DFT results

1. Nb1 O4 Tl1 (space group P2/c, #13): r2SCAN meta-GGA formation energy -2.0 eV per atom
2. C1 N3 Ta4 (101) (space group Fmm2, #42): r2SCAN meta-GGA specific surface energy 3.1 J/m²
3. MoGeSi (space group Pnma): r2SCAN meta-GGA V/N 14 A^3/atom
4. N2 Ta1 Y1 (space group P6_3/mmc, #194): r2SCAN meta-GGA calculated density 10.26 g/cm³, energy above the convex hull of competing phases 26 meV atom⁻¹, crystal binding energy relative to isolated atoms 7.03 eV per atom, DOS at the Fermi level 0.02 per eV per atom
5. K1 O8 Ta3 (010) (space group Cmcm, #63): r2SCAN meta-GGA specific surface energy 0.2 J/m²
6. SrLaCdSbO6 (space group Pc): HSEsol V/N 14 A^3/atom
7. YCoC2 (space group P41): r2SCAN meta-GGA calculated density 5.96 g/cm³, energy above the convex hull of competing phases -65 meV atom⁻¹, crystal binding energy relative to isolated atoms 6.41 eV per atom
8. CsNi3Ge2Si2 (space group R-3m): r2SCAN+rVV10 V/N 19 A^3/atom
9. ordered Ba0.75Sr0.25O (space group R-3m, #166): HSE06 hybrid DFT calculated VBM–CBM gap 3.6 eV
10. Hf3Au4Sn4 (space group I-42m), (213) surface: r2SCAN meta-GGA (remark: may be polar) specific surface energy 1.4 J/m²
11. Heusler Co2ZrSn (space group Fm-3m): r2SCAN meta-GGA site magnetic moment (max.) 1.26 μ_B, saturation magnetic polarisation Js 0.38 T, absolute value of the spin polarization at EF 100 %, energy gain of the FM state over the most stable alternative spin configuration 118 meV per magnetic atom [experimental value: saturation moment per atom = 0.453 μB (Heusler)]
12. Ce1 O7 P2 (space group Pa-3, #205): r2SCAN+U bulk modulus K 102 GPa
13. F1 I13 Nb6 (010) (space group Aea2, #41): r2SCAN meta-GGA specific surface energy 0.0 J/m²
14. F4 Ti1 (001) (space group P1, #1): r2SCAN+U+rVV10 specific surface energy 0.2 J/m²
15. Ga3 Li1 Ni8 O16 (space group Pm, #6): r2SCAN meta-GGA shear modulus 69 GPa, Young's modulus E 186 GPa
16. Cd4ZnBe3S8 (space group C2), (001) surface: r2SCAN+rVV10 specific surface energy 0.7 J/m²
17. Ir1 Se3 Si1 (space group R-3, #148): rev-vdW-DF2 calculated density 7.12 g/cm³, energy above the convex hull of competing phases 119 meV atom⁻¹
18. Cu1 I2 Na1 (space group P3m1, #156): r2SCAN meta-GGA shear modulus 9 GPa, Young's modulus E 24 GPa
19. La3 Li1 O12 Sb2 Sr1 Zn1 (0001) (space group R3, #146): r2SCAN meta-GGA (remark: may be polar) specific surface energy 1.1 J/m²
20. K2 O4 Zr1 (space group P-1, #2): r2SCAN meta-GGA net spin moment 0.0 μB/atom
21. Ca1 Rh3 Si2 (011) (space group Imma, #74): r2SCAN meta-GGA work function 2.8 eV
22. Lu12 N1 O41 P1 Zr11 (space group Cm, #8): r2SCAN meta-GGA formation energy -3.6 eV per atom
23. Al3 Ga1 Li2 N2 O4 (space group Pmc2_1, #26): G0W0 with the Bethe-Salpeter equation (from r2SCAN) calculated G0W0+BSE optical gap 5.28 eV, lowest G₀W₀-BSE excitation energy at Q = 0 5.28 eV, calculated binding energy of the exciton associated with the optical gap 0.38 eV
24. Ba3Ca5Te8 (space group R-3m): r2SCAN+rVV10 calculated VBM–CBM gap 1.8 eV